Compound; Space group; Case; Method; Remark; Result
NbMoSeTe3; P3m1, trigonal; neutral Mo_Se, 24-atom simulation cell; PBEsol+DMFT; -; "largest lasting moment of a d shell in the paramagnet 0.132 μB; largest instantaneous moment of a d shell 1.830 μB"
NbMoW6; Pmmm, orthorhombic; -; PBEsol+DMFT; -; "largest lasting moment of a d shell in the paramagnet 0.062 μB; largest instantaneous moment of a d shell 1.716 μB; mass enhancement of the quasiparticles 1.022"
NaMnSi2O6; C2/c; -; PBEsol+DMFT; -; "largest lasting moment of a d shell in the paramagnet 3.908 μB; largest instantaneous moment of a d shell 3.979 μB"
CoNi4; I4/m; -; PBEsol+DMFT; -; "largest lasting moment of a d shell in the paramagnet 1.311 μB; largest instantaneous moment of a d shell 1.762 μB; mass enhancement of the quasiparticles 2.728"
La3CoGa3Ge2; P-62m, hexagonal; (10-10) slab, 6.2 Å thick film; PBEsol+DMFT; -; "largest lasting moment of a d shell in the paramagnet 0.323 μB; largest instantaneous moment of a d shell 1.477 μB; mass enhancement of the quasiparticles 1.204"
Ir2CoAl3; P4/mmm, tetragonal; neutral V_Ir, 24-atom simulation cell; PBEsol+DMFT; -; "largest lasting moment of a d shell in the paramagnet 0.312 μB; largest instantaneous moment of a d shell 1.356 μB"
Ti3C2O; C2/m, monoclinic; -; PBEsol+DMFT; -; "largest lasting moment of a d shell in the paramagnet 0.093 μB; largest instantaneous moment of a d shell 1.503 μB; mass enhancement of the quasiparticles 1.138"
chromium sulfide chloride (CrSCl); Pmmn, orthorhombic; neutral S_i, 24-atom simulation cell; PBEsol+DMFT; -; "largest lasting moment of a d shell in the paramagnet 3.134 μB; largest instantaneous moment of a d shell 3.330 μB"
zirconium disilicide (ZrSi2); C2/c, monoclinic; Ni_Si (next to 2 Si and 6 Zr), 1 out of 20; PBEsol+DMFT; -; "largest lasting moment of a d shell in the paramagnet 0.068 μB; largest instantaneous moment of a d shell 0.984 μB"
La2Ni2O5; C2/c, monoclinic; -; PBEsol+DMFT; -; "largest lasting moment of a d shell in the paramagnet 1.821 μB; largest instantaneous moment of a d shell 1.874 μB"
SrRuFeGe2; I-4m2, tetragonal; Ga_Ge, 10% Ga doping; PBEsol+DMFT; -; "largest lasting moment of a d shell in the paramagnet 1.653 μB; largest instantaneous moment of a d shell 2.231 μB"
Cr2AlC; R-3m; (11-20) surface, 5.6 Å film; PBEsol+DMFT; -; "largest lasting moment of a d shell in the paramagnet 3.248 μB; largest instantaneous moment of a d shell 3.532 μB"
NiBF5; C2/c, monoclinic; Cl_F (site 1 of 3), 1 out of 20; PBEsol+DMFT; not the ground state; "largest lasting moment of a d shell in the paramagnet 1.936 μB; largest instantaneous moment of a d shell 1.952 μB"
Ti2V2C3; C2/m, monoclinic; (001) slab, 4.9 Å thick film; PBEsol+DMFT; -; "largest lasting moment of a d shell in the paramagnet 0.311 μB; largest instantaneous moment of a d shell 1.798 μB; mass enhancement of the quasiparticles 1.211"
Ni6InGa; P4/mmm, tetragonal; neutral In_Ni (next to 4 In and 8 Ni), 32-atom simulation cell; PBEsol+DMFT; -; "largest lasting moment of a d shell in the paramagnet 0.212 μB; largest instantaneous moment of a d shell 1.021 μB"
D03 Fe3Ge; -; Bi_Ge, 1 out of 8; PBEsol+DMFT; -; "largest lasting moment of a d shell in the paramagnet 2.371 μB; largest instantaneous moment of a d shell 2.618 μB"